Computed values

Formula  Symmetry  Theory  Result
triclinic IrLi<sub>2</sub>O<sub>3</sub>  No. 2  r²SCAN  shortest Li–O distance 1.98 Å; shortest Ir–O distance 2.00 Å
La4IrZn3  P4/mmm  r²SCAN  shortest La–Ir distance 3.11 Å; shortest La–Zn distance 3.21 Å
trigonal U<sub>2</sub>AgLi<sub>6</sub>N<sub>6</sub>  No. 163  r²SCAN  shortest Li–N distance 1.99 Å; shortest U–N distance 2.23 Å; shortest Ag–N distance 2.56 Å
Li4Pu3TiS8  C2/m  r²SCAN  shortest Ti–S distance 2.57 Å; shortest Li–S distance 2.68 Å; shortest Pu–S distance 2.76 Å
triclinic NH<sub>4</sub>CoCl<sub>3</sub>  No. 1  r2SCAN+U+rVV10  shortest N–H distance 1.02 Å; shortest H–Cl distance 2.31 Å; shortest Co–Cl distance 2.43 Å
tetragonal PtZr<sub>4</sub>Si  No. 124  r²SCAN  shortest Pt–Pt distance 2.71 Å; shortest Si–Si distance 2.71 Å; shortest Zr–Si distance 2.82 Å
triclinic IrLa<sub>6</sub>Br<sub>10</sub>  No. 2  r2SCAN+rVV10  shortest La–Ir distance 2.76 Å; shortest La–Br distance 2.94 Å
triclinic Bi<sub>7</sub>O<sub>20</sub>P<sub>4</sub>  No. 2  r²SCAN  shortest P–O distance 1.53 Å; shortest Bi–O distance 2.19 Å